Simulation summary

Crystal & Case & Theory & Remark & Equilibrium charge state with E$_F$ = E$_{VBM}$ of Si$_{0.75}$Ge$_{0.25}$ [e] & Stable defect charge state at E$_F$ = E$_C$ of Si$_{0.75}$Ge$_{0.25}$ [e] \\
\hline
H_i near the SiO$_2$/Si$_{0.75}$Ge$_{0.25}$(110) interface, Si$_{0.75}$Ge$_{0.25}$ coherently strained to Si & d = 9.5 Å from interface 2 into Si$_{0.75}$Ge$_{0.25}$, q = +1: 2 Si neighbours, q = -1: 1 Si neighbours & TASK & one site in one model; shallow levels aren't counted & 1 & -1 \\